Simulation summary

| Formula | System | Functional | Remark | Result |
|---|---|---|---|---|
| the fourth intermediate in the aqueous cleavage of the Si-N bond of Si(NH2)2F-NHSiH3 (a cluster model of silicon nitride) by NH3 | 3 further explicit waters, etchant at 1 mol/L, associative path; at this point: adduct | ωB97M-V/SMD//B3LYP-D4 | - | Si-N Wiberg bond order (bond to the leaving group) 0.46; intrinsic atomic orbital charge on the central Si 1.76 e; intrinsic atomic orbital charge on the leaving N -0.95 e; Si-O Wiberg bond order (new bond) 0.62 |
| the aqueous cleavage of the Si-Ge bond of Si(GeH3)3-GeH3 (a cluster model of SiGe) by OH⁻ | 3 further explicit waters, etchant at 1 mol/L, associative path | r2SCAN-D4/SMD//B3LYP-D4 | this method missed its lab check | Gibbs energy of the reactant complex relative to the separated reactants (25 °C) 28.7 kJ/mol; Gibbs energy of the first transition state relative to the separated reactants (Si-O forms, 25 °C) 56.8 kJ/mol; Gibbs energy of the first intermediate relative to the separated reactants (adduct, 25 °C) 39.6 kJ/mol; Gibbs energy of the second intermediate relative to the separated reactants (with the bond broken and a new group on the center, 25 °C) 35.7 kJ/mol; Gibbs energy of the third transition state relative to the separated reactants (H transfer, 25 °C) 30.5 kJ/mol; Gibbs energy of the product complex relative to the separated reactants (25 °C) -41.3 kJ/mol |
| gas-phase dissociative ionization e⁻ + MeNO2 → NO2⁺ + CH3 + 2 e⁻ | parent molecule: nitromethane | B2GP-PLYP-D3(BJ)//ωB97X-D3(BJ) | this method's mean absolute error is over its lab check's limit | thermochemical threshold energy at 0 K 11.94 eV |
| a-SiO₂ (4.1 OH/nm²) | Mo(CO)6 adsorbed on a full inhibitor layer of 2,2,6,6-tetramethyl-3,5-heptanedione (enol) (bound by Hthd + OH* → C11H19O2* + H2O; 1.4 per nm²), less one molecule per cell,, 1.45 nm² supercell | r2SCAN+rVV10 | one patch of a glass that a learned potential made; the slab has a lower form | shortest distance from the molecule's O to the surface's H 1.95 Å; height of the precursor's Mo above the undisturbed layer's top heavy atom -1.5 Å; net Bader charge of the adsorbed molecule -0.02 e |